Computed values

IGZO (space group P2/m, #10), substitutional Hf impurity at the In site, Ga and Zn ordered in rows, charge +1, on the In site with 6 O at 2.17 to 2.23 Å, atom: O with 1 Ga at 1.88 Å, 2 Zn at 2.00 Å and 1 Hf at 2.33 Å, 2.3 Å from the defect by HSE06 ΔSCF on r²SCAN geometries (remark: such values missed their lab check) => O 1s core-level shift relative to the same site in the perfect crystal 0.39 eV, O 1s binding energy minus its site-averaged value in the defect-free lattice 0.45 eV